First-principles data

Sc6Zn2CO in Fm-3m, cubic
functional: MS0
heat of formation: -1.01 eV atom⁻¹

WTiC2 in Amm2, orthorhombic
functional: r2SCAN meta-GGA
electron-phonon coupling constant λ: 0.448
electron mean free path at 300 K: 3.724 nm

Ca2OS in R-3m, rhombohedral
functional: optB88-vdW
remark: without LO-TO splitting
top zone-centre optical mode: 353 1/cm

SnNb2GaSb2 in P-4m2
functional: HSE06 hybrid DFT
heat of formation: -0.35 eV atom⁻¹

Na4HgSb2 in R-3m, rhombohedral
functional: PET-OMAD-S+D3(BJ) (machine-learned potential)
wavenumber of the lowest-lying optical phonon at the Brillouin zone centre (negative if imaginary): 19.40 1/cm
direction-averaged lattice contribution to the thermal conductivity at 300 K: 0.721 W m-1 K-1
κL perpendicular to c at 300 K: 0.830 W m-1 K-1
phonon thermal conductivity along the c-axis at 300 K: 0.504 W m-1 K-1
isotropic average of the lattice thermal conductivity tensor at 300 K in the absence of isotopic disorder: 0.722 W m-1 K-1

ordered ZnS0.5Se0.5 in P-4m2, tetragonal, ε_biax = +2.4% in the (001) plane
functional: DFT (PBEsol)
V/N: 21.1 Å³/atom

Cs2KWF6 in Fm-3m, cubic
functional: r2SCAN meta-GGA
heat of formation: -2.59 eV atom⁻¹

TiNi5Sb in P4/mmm, tetragonal
functional: r2SCAN meta-GGA
V/N: 13.3 Å³/atom